Calculated properties

formula; space group; functional; remark; result
La2Ir4CuSb3; P-4m2; DFT-r2SCAN; metallic, and in good metals electrons carry most of the heat; "Pugh's ductility index (B/G) 2.98; longitudinal sound velocity 4.27 km s⁻¹; transverse acoustic velocity 2.05 km s⁻¹; Debye-averaged speed of sound 2.31 km s⁻¹; Debye temperature θD 250 K; minimum lattice thermal conductivity κ_min 0.62 W/mK"
C15H14Br2N2O3; P-1; r2SCAN+rVV10; -; NN C–Br separation 1.90 Å
YAsS; P4/nmm; DFT-r2SCAN; -; mean atomic volume 21 Å³/atom
ThOsH6; R-3m; DFT-r2SCAN; -; average electron effective mass 1.00 m₀
Sr3CaMn2O5S2; I-4m2; DFT-r2SCAN; -; hole effective mass in the ab plane 11 m₀
ZrGeTe3Se; Cmc21; r2SCAN+rVV10 shifted to the HSE06 gap; -; "a-axis refractive index at 589 nm 3.50; nb(589 nm) 3.74; refractive index n in the crystallographic c direction at λ = 589 nm 4.18"
FeNi2InN; P4/mmm; DFT-r2SCAN; -; mean interband ε″ (800–2500 nm) 22
BaAg3Zn; P63/mmc; DFT-r2SCAN; -; "reflectance at a wavelength of 450 nm 66 %; reflectance at a wavelength of 550 nm 64 %; reflectance at a wavelength of 633 nm 64 %; reflectance at a wavelength of 650 nm 64 %"
KCoScF6; P312; DFT-HSE06; -; calculated Eg (direct) 5.22 eV
Rb2SF6; Fm-3m; DFT-r2SCAN; -; average electron effective mass 1.70 m₀
ErMnGe; Pnma; DFT-r2SCAN; -; worst-axis ρ0λ 32.2 ×10⁻¹⁶ Ω m²
Mn5Sb; Cmmm; DFT-r2SCAN; -; "reflectance at a wavelength of 450 nm 46 %; reflectance at a wavelength of 550 nm 46 %; reflectance at a wavelength of 633 nm 48 %; reflectance at a wavelength of 650 nm 48 %"
Ba3PtO5; P4/mbm; DFT-r2SCAN; -; "NN Pt–O separation 1.93 Å; NN Ba–O separation 2.62 Å"
Ca2RuPt3Si4; P-4m2; DFT-r2SCAN; -; "PDOS(EF) of calcium 3d orbitals per eV per atom of Ca 0.39; PDOS(EF) of ruthenium 4d orbitals per eV per atom of Ru 0.50; PDOS(EF) of platinum 5d orbitals per eV per atom of Pt 0.21; PDOS(EF) of silicon 3p orbitals per eV per atom of Si 0.36"
ordered Ga0.375Al0.625; Fmmm; DFT-r2SCAN; -; D(EF) 0.39 per eV per atom
LiRh2Ge; Fm-3m; DFT-r2SCAN; -; "CIELAB lightness L* 75; CIELAB red-green coordinate a* 2; b* (CIELAB color) -2; CIE 1976 a,b chroma 3"